DFT results

We ran DFT (PBE) on Cu3BiS3 (space group P212121) and found that its ΔH_f is -0.22 eV/atom. Experimentally, it has a formation enthalpy of -209.9 kJ/mol, or -0.3108 eV/atom (298 K, EMF).